First-principles data

Q: What does r2SCAN meta-GGA give for the (011) face of CsH3P2O6 (P-1) (top layer 2 H, then half a plane of O and O, from the bulk band edges)?
A: The electron affinity is 0.04 eV.

Task: estimate the r2SCAN meta-GGA result for the (331) face of cubic rubidium hexafluorotitanate(IV) (top layer 2 F, then RbF, from the bulk band edges).
Answer: electron affinity 3.37 eV

Task: estimate the HSE06 hybrid DFT result for the (100) face of Sc2SrS4 (Pnma) (top layer Sr, then S, from the bulk band edges).
Answer: electron affinity 2.76 eV

Q: What does HSE06 hybrid DFT give for the (01-15) face of delafossite AgLuO2 (top layer half a plane of Ag, then O, from the bulk band edges)?
A: The electron affinity is 2.11 eV.

Task: estimate the HSE06 hybrid DFT result for the (102) surface of Cd3ZnTe4 (I-42m) (ending in Te over Cd3ZnTe2, from the bulk band edges).
Answer: electron affinity 4.01 eV

Task: estimate the HSE06 hybrid DFT result for the (100) surface of Cs2ZnCl4 (Pnma) (ending in Cl over Cs, from the bulk band edges).
Answer: electron affinity 0.92 eV

Task: estimate the HSE06 hybrid DFT result for the (001) face of SnCd2GeP4 (I-4) (top layer half a plane of P, then CdSn, from the bulk band edges).
Answer: electron affinity 4.20 eV

Task: estimate the r2SCAN meta-GGA result for the (110) surface of Cd3ZnO4 (Pmn21) (ending in Cd over O and Cd, from the bulk band edges).
Answer: electron affinity 5.36 eV